Simulation summary

formula  symmetry  case  functional  remark  result
Hf3TiBi4  Pmmn  sheet, 1 layer  r2SCAN+D3(BJ)  doubtful  electronic density of states near the Fermi level (within about 0.2 eV) 0.490 states/eV per atom
Ac1 O6 Os1 Rb2  Fm-3m, no. 225  -  DFT-PBEsol  -  electronic density of states near the Fermi level (within about 0.2 eV) 0.465 states/eV per atom; G_Hill 47.75 GPa; E_Hill 125.1 GPa; single-crystal elastic constant C11 233.4 GPa; single-crystal elastic constant C12 48.25 GPa; single-crystal elastic constant C44 29.63 GPa
Mg1 Sc1 Zr2  P4mm, no. 99  -  DFT-PBEsol  -  electronic density of states near the Fermi level (within about 0.2 eV) 1.158 states/eV per atom; average Fermi velocity 2.065 10⁵ m/s; G_Hill 30.39 GPa; E_Hill 79.27 GPa; single-crystal elastic constant C11 116.7 GPa; single-crystal elastic constant C12 31.91 GPa
Ba1 Ga1 Pd1  -  (110)-cut slab, about 10 Å thick (on the ordered crystal's own axes)  DFT-PBEsol  -  electronic density of states near the Fermi level (within about 0.2 eV) 0.644 states/eV per atom
Cu1 Sn1 Zr1  P-6m2, no. 187  (11-20)-oriented surface, 4.4 Å film  hybrid DFT (HSE06)  -  electronic density of states near the Fermi level (within about 0.2 eV) 0.543 states/eV per atom
Lu2SnCl2  P-3m1  sheet, 1 layer  LDA (VWN)+SOC  -  electronic density of states near the Fermi level (within about 0.2 eV) 0.253 states/eV per atom
Ge1 Ir1 Mg1 Ru1  F-43m, no. 216  (1 1 0)-oriented surface, 6.4 Å film  DFT (r2SCAN)  -  electronic density of states near the Fermi level (within about 0.2 eV) 0.674 states/eV per atom
B1 Pt2 Rh4 Sc2  I4/mmm, no. 139  -  HISS  -  electronic density of states near the Fermi level (within about 0.2 eV) 0.534 states/eV per atom
Ta3Cu2Al3  P3m1  -  DFT (r2SCAN)  -  electronic density of states near the Fermi level (within about 0.2 eV) 0.382 states/eV per atom
Ag3 Ga3 Mg1  -  (10-11)-cut slab, about 13 Å thick (on the ordered crystal's own axes), with Cu for the outermost Ag  DFT-PBEsol  doubtful  electronic density of states near the Fermi level (within about 0.2 eV) 0.291 states/eV per atom
Sn1 Ti1 Zr1  I4/mmm, no. 139  -  GAM  -  electronic density of states near the Fermi level (within about 0.2 eV) 0.974 states/eV per atom
Cr1 Mo4 Ta3  P4/mmm, no. 123  (1 1 0)-oriented surface, 4.5 Å film  DFT (r2SCAN)  -  electronic density of states near the Fermi level (within about 0.2 eV) 1.226 states/eV per atom
Ag2 Al1 Cu1 Sc4  R-3m, no. 166  (11-20)-oriented surface, 11.8 Å film  DFT-PBEsol  -  electronic density of states near the Fermi level (within about 0.2 eV) 0.966 states/eV per atom
Au2 Mg3 Zr1  Pmc2_1, no. 26  (1 1 0)-oriented surface, 4.0 Å film  DFT (r2SCAN)  doubtful  electronic density of states near the Fermi level (within about 0.2 eV) 0.808 states/eV per atom
Th1 Zn4  I4/mmm, no. 139  (1 0 0)-oriented surface, 6.3 Å film  DFT-PBEsol  -  electronic density of states near the Fermi level (within about 0.2 eV) 0.923 states/eV per atom
Au4 Hf1 Sc1  C2/m, no. 12  (0 1 0)-oriented surface, 8.8 Å film  DFT (r2SCAN)  -  electronic density of states near the Fermi level (within about 0.2 eV) 0.477 states/eV per atom
Cr1 Nb4 Si3  -  (101)-cut slab, about 9 Å thick  DFT-PBEsol  -  electronic density of states near the Fermi level (within about 0.2 eV) 0.673 states/eV per atom
Bi2 Ti1  -  (101)-cut slab, about 9 Å thick, with As for the outermost Bi  mBEEF  -  electronic density of states near the Fermi level (within about 0.2 eV) 0.615 states/eV per atom
Ag1 Cu5 Pt4  P4/mmm, no. 123  (1 0 1)-oriented surface, 5.4 Å film  DFT-PBEsol  -  electronic density of states near the Fermi level (within about 0.2 eV) 0.882 states/eV per atom
La6 Ru1 Sn2  P-62m, no. 189  (10-10)-oriented surface, 7.3 Å film  hybrid DFT (HSE06)  -  electronic density of states near the Fermi level (within about 0.2 eV) 0.912 states/eV per atom
Bi1 In1  Pmmn, no. 59  (0 1 0)-oriented surface, 16.9 Å film  DFT (r2SCAN)  -  electronic density of states near the Fermi level (within about 0.2 eV) 0.438 states/eV per atom
Bi1 Zr1  P4/nmm, no. 129  (0 0 1)-oriented surface, 18.8 Å film  DFT-PBEsol  -  electronic density of states near the Fermi level (within about 0.2 eV) 0.592 states/eV per atom
In2 Ti3  -  (10-11)-cut slab, about 8 Å thick ({411} on the underlying cubic axes)  DFT-PBEsol  -  electronic density of states near the Fermi level (within about 0.2 eV) 1.290 states/eV per atom; spin polarization P close to the Fermi level -14.23 %; largest local magnetic moment (spin contribution) 0.794 Bohr magnetons
B1 Pt2 Rh1  Pmmn, no. 59  (1 0 0)-oriented surface, 6.9 Å film  DFT (r2SCAN)  -  electronic density of states near the Fermi level (within about 0.2 eV) 0.745 states/eV per atom
Fe1 Si2 Zr2  C2/m, no. 12  -  DFT (r2SCAN)  -  electronic density of states near the Fermi level (within about 0.2 eV) 0.484 states/eV per atom
Co1 Mn1 Sn4  I422, no. 97  -  hybrid DFT (HSE06)  -  electronic density of states near the Fermi level (within about 0.2 eV) 0.330 states/eV per atom; spin polarization P close to the Fermi level -8.26 %; largest local magnetic moment (spin contribution) 3.649 Bohr magnetons
half-Heusler ScPtSn  -  (1 1 0)-oriented surface, 4.5 Å film  DFT (r2SCAN)  -  electronic density of states near the Fermi level (within about 0.2 eV) 1.145 states/eV per atom
Rh2 V3  I4/mmm, no. 139  (1 0 1)-oriented surface, 8.6 Å film  HISS  -  electronic density of states near the Fermi level (within about 0.2 eV) 0.466 states/eV per atom
Co1 Hf1 Ir1 Sc1  F-43m, no. 216  (1 1 0)-oriented surface, 9.0 Å film  BEEF-vdW  -  electronic density of states near the Fermi level (within about 0.2 eV) 0.668 states/eV per atom; spin polarization P close to the Fermi level -9.78 %; largest local magnetic moment (spin contribution) 0.485 Bohr magnetons
Ag2CuSbSe4  I-42m  (100) surface, 8.6 Å film  DFT-PBEsol  -  electronic density of states near the Fermi level (within about 0.2 eV) 0.561 states/eV per atom
Co1 Pd3  R-3m, no. 166  (11-20)-oriented surface, 6.7 Å film  DFT (r2SCAN)  -  electronic density of states near the Fermi level (within about 0.2 eV) 0.856 states/eV per atom; spin polarization P close to the Fermi level -52.32 %; largest local magnetic moment (spin contribution) 2.230 Bohr magnetons
Ag1 Ba1 Pd1 Zn1  R3m, no. 160  (11-20)-oriented surface, 6.7 Å film  DFT (r2SCAN)  -  electronic density of states near the Fermi level (within about 0.2 eV) 0.349 states/eV per atom